DFT results

Task: estimate the r2SCAN+rVV10 with HSE06 band edges result for P42/nmc ZrO2(101) on P63/mmc Zr2N2S(0001).
Answer: valence offset (film less substrate) -2.18 eV and conduction offset (film less substrate) 2.08 eV

Q: What does r2SCAN+rVV10 give for a cubic Ir<sub>2</sub>P (100)/rhombohedral CaGa<sub>2</sub>As<sub>2</sub> (10-14) junction?
A: The shortest distance across is 2.42 Å and the interface dipole is 1.62 eV.

Task: estimate the r2SCAN+rVV10 with HSE06 band edges result for orthorhombic BaCeO<sub>3</sub> (001) with a tetragonal CsN<sub>3</sub> (112) overlayer.
Answer: valence offset (film less substrate) -0.665 eV and conduction offset (film less substrate) 0.838 eV

Task: estimate the r2SCAN+rVV10 result for a monoclinic LiTa<sub>3</sub>O<sub>8</sub> (110)/tetragonal AlInAs<sub>2</sub> (100) [zincblende (110)] junction, fit 2.
Answer: work of separation 1.08 J/m², shortest distance across 1.75 Å and interface dipole 1.12 eV

Task: estimate the r2SCAN+rVV10 result for Fddd TiGe2(010) on Pnma Ca2Ge(100).
Answer: shortest distance across 2.53 Å and interface dipole 2.59 eV

Q: What does HSE06 hybrid DFT give for Ca5Ga2As6 (Pbam)?
A: The complexity factor of the holes in HSE06 is 5.7, the hole mass in HSE06, in the lightest direction is 0.19 mₑ, the hole mass in HSE06, in the heaviest direction is 7.69 mₑ, the least vertical distance from the holes' band to the next, near its edge, in HSE06 is 0.00 eV, the assured complexity factor of the holes in HSE06 is 5.7 and the assured density-of-states mass of the holes in HSE06 is 1.57 mₑ.

Q: What does r2SCAN+rVV10 give for Bi3 Cu1 Zr5 (No. 193)?
A: The formation energy is -0.51 eV/atom.

Task: estimate the DD-RSH-CAM with spin-orbit coupling result for Hg1 La2 O4 (No. 62).
Answer: computed band gap 5.05 eV